When the (11-20) surface of InGaAlAs3 [P3m1] (6.3 Å film) is calculated with HSE06 hybrid DFT, the ionization potential is 5.53 eV.
When Va_Nb⁰ (next to 4 C and 2 N) in Nb₂CN [Pmm2] (cell size N_atoms = 32) is calculated with r2SCAN meta-GGA, the average DOS within approximately ±0.4 eV of the Fermi level is 0.420 states/eV per atom.
We ran rigid-ion Morse (force field) on Sr₂ZrTiO₆ [I4/m] and found that its V/N is 13.1 Å³ per atom.
When the (0 1 0) surface of Mg₅S₃Se₂ [Cm] (4.1 Å thick layer) is calculated with DFT (PBEsol), the specific surface energy is 0.49 J/m².
When P_Te⁰ in a sheet of FePTe₃ (30-atom simulation cell, with respect to the elemental phases) is calculated with PET-OMat-S (machine-learned potential), the formation energy is -0.06 eV.
When Si5C2Ge3 [Cm] is calculated with r2SCAN+SOC, the average DOS within approximately ±0.4 eV of the Fermi level is 0.066 states/eV per atom.
When AgCrP₂Se₆ [C2] is calculated with r2SCAN meta-GGA, the theoretical E_gap is 0.70 eV.
When the (0 0 1) surface of YN [Fm-3m] (14.5 Å thick layer) is calculated with DFT-LDA, the work function Φ is 3.55 eV.
We ran PBE+D3(BJ) on a two-dimensional (2D) nanosheet of CdZnCl₄ [C2/m] (2-layer-thick film) and found that its cleavage energy Ecl is 0.21 J/m².
When a (110) film of HgTe (about 7 Å thick) is calculated with HSE06@PBE, the theoretical direct band gap is 1.296 eV.
When Va_Zr⁰ in Zr₃SiO₈ [P-43m] (48-atom simulation cell, with respect to the elemental phases) is calculated with r2SCAN+rVV10 (remark: doubtful: it includes the strain energy of another functional's geometry), the formation energy is 16.90 eV.
We ran rev-vdW-DF2 on Cu_Mn in H₂MnO₂ [C2/m] (on 1 of 6 sublattice sites) and found that its total spin magnetic moment of the cell is 4 μ_B and its largest local magnetic moment (spin contribution) is 4.458 μ_B.
When a sheet of Sn2BiSb3Te8 [Cm] (2 layers) is calculated with revPBE, the electron affinity (EA) is 4.27 eV.
When the (1 0 0) surface of W₂Co₂BAs [Pmn2₁] (3.4 Å thick layer) is calculated with DFT (PBEsol), the average DOS within approximately ±0.2 eV of the Fermi level is 1.140 states/eV per atom.
We ran DFT (PBE) on Sc₃AlN₄ [Pm-3m] and found that its ρ is 4.160 g cm⁻³, its avg. NN distance rNN is 2.215 angstrom, its a-axis length is 4.430 angstrom, its mean Sc–neighbor distance (6 nearest neighbors) is 2.215 angstrom and its mean Al–neighbor distance (6 nearest neighbors) is 2.215 angstrom.
We ran PET-MAD-S 1.6 (machine-learned potential) on the (11-20) surface of AuGaAl [R-3m] (4.3 Å thick layer) and found that its specific surface energy is 1.06 J/m².